Simulation summary

elementary step (CH3)3CNH2* → CH3C(CH2)(CH3)NH2* + H* on CO-covered Rh(111) with 7.9 preadsorbed CO per nm², in-plane cell area 1.01 nm² by harmonic transition-state theory on optB88-vdW//rev-vdW-DF2 (remark: the same calculation in rev-vdW-DF2 missed its lab check on clean surfaces' barriers; may be too fast, as any rise to the separated fragments isn't counted) => log10 kf(200 °C) in s⁻¹ 5.2, log10 kf(300 °C) in s⁻¹ 6.5, log10 kf(400 °C) in s⁻¹ 7.4
reaction Zr(CH3O)(MeCp)* → Zr(MeCp)* + CH3O* on Si-terminated ZrSi2(021) (axes c < a < b) by harmonic transition-state theory on optB88-vdW//rev-vdW-DF2 (remark: the same calculation in rev-vdW-DF2 missed its lab check on barriers) => log10 kf(200 °C) in s⁻¹ 6.0, log10 kf(300 °C) in s⁻¹ 7.3, log10 kf(400 °C) in s⁻¹ 8.2, log₁₀(k_−1/s⁻¹), reverse step, per site with θ = 1 for each reacting adsorbate, T = 300 °C 4.1
the reaction Mo(OH)Cl4* + H* → MoCl4* + H2O* on Si-terminated Mo5Si3(110) by harmonic transition-state theory on optB88-vdW//rev-vdW-DF2 (remark: the same calculation in rev-vdW-DF2 missed its lab check on barriers; the barrier may be far too high, as the path may not begin at the reactant's lowest pose; only an estimate, as no saddle converged; further bonds break past the saddle) => 200 °C forward rate constant per site at unit coverages, log10(k/s⁻¹) -4.0, 300 °C forward rate constant per site at unit coverages, log10(k/s⁻¹) -0.7, 400 °C forward rate constant per site at unit coverages, log10(k/s⁻¹) 1.7
reaction HfCp2(NH)Cl2* → HfCp2Cl2* + NH* on Hf/N-terminated HfN(100) by harmonic transition-state theory on optB88-vdW//rev-vdW-DF2 (remark: the same calculation in rev-vdW-DF2 missed its lab check on barriers; only an estimate, as no saddle converged) => log10 kf(200 °C) in s⁻¹ -15.9, log10 kf(300 °C) in s⁻¹ -10.8, log10 kf(400 °C) in s⁻¹ -7.1, log₁₀(k_−1/s⁻¹), reverse step, per site with θ = 1 for each reacting adsorbate, T = 300 °C 0.6
SiF2(ads) → SiF(ads) + F(ads) on HfSi(210) (Si termination, b < c < a setting) by harmonic transition-state theory on optB88-vdW//rev-vdW-DF2 (remark: the same calculation in rev-vdW-DF2 missed its lab check on barriers) => log10 kf(200 °C) in s⁻¹ 10.2, log10 kf(300 °C) in s⁻¹ 10.6, log10 kf(400 °C) in s⁻¹ 11.0, log₁₀(k_−1/s⁻¹), reverse step, per site with θ = 1 for each reacting adsorbate, T = 300 °C 9.6, log10 of the reaction probability per gas-surface collision at 300 °C 0.0
Si2Cl6* dissociation to 2 SiCl3* on Mo3Si(110) (Si-terminated) with a preadsorbed CO coverage of 3.0 nm⁻², in-plane cell area 1.35 nm² by harmonic transition-state theory on rev-vdW-DF2 (remark: this method missed its lab check on clean surfaces' barriers; DFT didn't follow the whole path; may be too fast, as any rise to the separated fragments isn't counted) => log10 kf(200 °C) in s⁻¹ 6.9, log10 kf(300 °C) in s⁻¹ 7.9, log10 kf(400 °C) in s⁻¹ 8.5
reaction CoCp(CO)2* → Co(cyclo[CCHCHCHCH])(CO)2* + H* on Co/Si-terminated CoSi(100) precovered with 2.6 N(CH3)2 per nm², in-plane cell area 1.56 nm² by harmonic transition-state theory on RPBE//rev-vdW-DF2 (remark: an adsorbed state may be short-lived; may be too fast, as any rise to the separated fragments isn't counted; the reactant is unbound in this method, so this means little) => log10 kf(200 °C) in s⁻¹ 7.3, log10 kf(300 °C) in s⁻¹ 8.2, log10 kf(400 °C) in s⁻¹ 8.9
AlCp(N(CH3)2)2(ad) → Al(N(CH3)2)2(ad) + Cp(ad) on RuAl(110) (Al/Ru-terminated) by harmonic transition-state theory on RPBE//rev-vdW-DF2 (remark: an adsorbate's ring lies on the surface, and has nearly left its metal) => log10 kf(200 °C) in s⁻¹ 7.7, log10 kf(300 °C) in s⁻¹ 8.8, log10 kf(400 °C) in s⁻¹ 9.7